compound & space group & method & result \\
\hline
Zn₄SSe₂Te & R3m & PET-MAD-S 1.6 (machine-learned potential) & enthalpy of formation -0.8 eV atom⁻¹ \\
ordered WS₁.₅Se₀.₅ & P3m1 & LDA (VWN) & theoretical minimum direct energy gap 1.338 eV \\
LuZrSbO₆ & P312 & vdW-DF-C09 & theoretical minimum direct energy gap 2.441 eV \\
FeCl2F6 & R-3 & PBEsol+DMFT & long-time d-shell moment in the paramagnet (maximum over sites) 2.954 μB; largest instantaneous d-electron local moment 3.166 μB \\